{"formula": "intermetallic Cu2AuIn4", "sg": "C2/m, no. 12", "xc": "GGA-PBEsol", "mean distance from the Cu site to its 8 nearest neighbours [Å]": 2.691}